{"formula": "BaTmCuFeO5", "sg": "P4mm", "case": "(101) surface", "xc": "r²SCAN+U", "remark": "may be polar", "surface energy γ [J/m²]": 1.44}
{"formula": "pseudobrookite TiFe2O5", "xc": "a test of r²SCAN+U's magnetic order (no splitting calculated)", "remark": "not an altermagnet", "average altermagnetic splitting ⟨ΔE⟩ from HSE06 [eV]": 0.000}
{"formula": "Ni3Te4", "sg": "C2/m", "case": "(101) surface, no spin", "xc": "r²SCAN+rVV10", "surface energy γ [J/m²]": 0.41}
{"formula": "Cr8Th3LaSi8", "sg": "P4/mmm, tetragonal", "xc": "PBEsol", "bulk modulus B0 [GPa]": 126}